When O_i migration in NbSi2 (space group P6_222) (in the (001) plane, along the fastest axis) is calculated with RPBE + harmonic transition-state theory on rescaled r2SCAN geometries and vibrations (remark: not checked against measurements; reaching this path from the most stable site may cost more), the log₁₀[D(100 °C)/(m² s⁻¹)] is -12.4, the log₁₀[D(400 °C)/(m² s⁻¹)] is -10.0, the log₁₀[D(800 °C)/(m² s⁻¹)] is -8.8, the apparent activation energy of the diffusion coefficient at 400 °C is 0.42 eV and the log10 D0 (D0 in m²/s, T = 400 °C) is -6.9.
We ran transition-state theory on PBEsol on a Fe monomer at a close-packed step on Nb(110) (remark: the same calculation in r2SCAN+rVV10 missed its lab check on barriers; the adatom is metastable, as it's lower once it enters or rearranges the surface; the prefactor is assumed, and may be tenfold off) and found that its interlayer mass-transport rate per path, exchange mechanism, downward, at 25 °C is 2.8e+08 s⁻¹, its interlayer mass-transport rate per path, exchange mechanism, downward, at 100 °C is 1.7e+09 s⁻¹, its interlayer mass-transport rate per path, exchange mechanism, downward, at 250 °C is 1.3e+10 s⁻¹ and its interlayer mass-transport rate per path, exchange mechanism, downward, at 400 °C is 3.9e+10 s⁻¹.
When an O atom (bonded to 2 In and 2 Zn; 3.35 Å from the defect) (the higher in coupling of 2 such) at an O vacancy (charge 0; the missing O was bonded to 1 In and 2 Zn; nearest metals Zn at 1.7 Å, In at 1.8 Å, Zn at 2.3 Å, Zn at 3.4 Å and Zn at 3.5 Å) in indium zinc oxide (amorphous, 1 In per 1 Zn) is calculated with r2SCAN (remark: such values missed their lab check; a learned potential made the glass; the structure isn't a minimum in HSE06), the oxygen-17 quadrupolar coupling C_Q is 2.76 MHz and the EFG asymmetry parameter η is 0.65.
When NO adsorbed on a free monolayer of WS2 (coverage 0.72 per nm², intact) is calculated with r2SCAN+rVV10, the shortest non-bonded adsorbate N to surface S distance is 3.16 Å and the largest adsorption-induced change in N-O bond length is 0.001 Å.
When a single O2 molecule on free-standing monolayer hexagonal BN with a four-atom nanopore centred on a missing N, rimmed by 6 atoms each with one H is calculated with transition-state theory on HSE06-D3(BJ) on r2SCAN+rVV10 geometries (remark: not checked against measurements; rough, by a factor of ten or more; no tunnelling), the log10 of the permeation rate per pore in s⁻¹ from the gas at 1 bar and 25 °C is -14.6 and the log10 of the permeation rate per pore in s⁻¹ from the gas at 1 bar and 400 °C is -3.6.
We ran PBEsol on rescaled r2SCAN geometries on (10-10) cleavage through a layer of substitutional B on N sites in NTa (space group P-6m2) (WC-type structure, 2.95 B per nm² or 1 per 4 primitive surface cells, neutral cell, cleaved between planes 1.70 Å apart, N-terminated on one side and Ta-terminated on the other) (remark: not checked against measurements; may be of another magnetic state; the clean faces are a reconstruction, which may need heat to form) and found that its change in relaxed work of separation per B atom (bulk-to-surface segregation energy, negative if embrittling) is 0.20 eV, its relative change in relaxed W_sep vs. the pure crystal is 2.3 % and its relaxed W_sep (total for the two surfaces) is 4.29 J/m2.
When Si2Cl6 adsorbed on Si-terminated TaSi2(10-12) precovered with 7.9 Cl per nm² (1.53 nm² cell) is calculated with r2SCAN+rVV10//rev-vdW-DF2 (remark: the same calculation in rev-vdW-DF2 missed its lab check on clean surfaces; the surface itself rearranges; the layer rearranges into a lower form than its reference; an adsorbed state may be short-lived; may include a further rebuilding of the surface), the adsorption energy, with more negative values meaning stronger binding is -0.43 eV and the adsorption energy difference from the bare surface (positive if weaker) is 0.11 eV.
We ran HSE06 on a pair made of aluminum substituting for silicon and aluminum substituting for silicon in N2OSi2 (space group Cmc2_1) (charge -1, spin 1/2, about C1 symmetry, nucleus: O with 1 Si at 1.59 Å and 1 Al at 1.70 Å, 2.81 Å from the atom with the most spin) and found that its ¹⁷O Fermi contact term is -10.4 MHz, its anisotropic ¹⁷O hyperfine coupling constant b (A∥ = a + 2b) is -2.62 MHz, its ¹⁷O nuclear quadrupole coupling e²Qq/h is -3.42 MHz, its EFG asymmetry parameter η is 0.17, its local spin population from Voronoi analysis is 0.014 electrons and its PAW-sphere s spin population of the atom is 0.001 electrons.
We ran PBE0-D3(BJ)/SMD//B3LYP-D4 with 12 explicit outer waters on the aqueous reduction [WO2Cl2(OH)2]²⁻ + H⁺ + e⁻ → [WOCl2(OH)3]²⁻ (remark: the method's mean absolute error on like measurements is 0.19 V) and found that its standard potential E° vs. SHE is -0.48 V.
When an extra W atom in ordinary-density amorphous SiO2 built by bond switching (net charge +2, mean of per-cell minimum-energy sites) is calculated with r2SCAN (remark: the glass is a bond-switching model), the atoms-in-molecules (AIM) charge on W is 1.50 e and the total spin moment of the cell is 4 μ_B.
When a C atom (in C6H17HfN3; bonded to 3 H and N; 3.3 Å above the adsorbate-free surface's top heavy atom; one of 2 alike) of reacted Hf(NMe2)4 (split into C6H17HfN3 (on N and Si), H (on N) and C2H6N (on Si)) on bare β-Si3N4(10-10) (coverage 0.76 per nm²) is calculated with HSE06 ΔSCF on r2SCAN+rVV10 geometries (remark: not checked against measurements; other products may be lower), the C 1s CLS referenced to C bonded to 3 H and N in free Hf(NMe2)4, average of 8 like atoms is 0.67 eV.
We ran ωB97M-V/C-PCM//B3LYP-D4 on the water-phase oxidation of Ge-H in the SiGe model cluster GeH(SiH3)2-H by H2O2 with the F⁻ anion (extra explicit H2O: 3, etchant: 1 M and preassociated, oxidation: single-step) (remark: this method missed its lab check) and found that its relative Gibbs energy of the pre-reactive complex (25 °C, separated reactants as zero) is 34.9 kJ/mol and its ΔG of the product complex vs. separated reactants (25 °C) is -321.4 kJ/mol.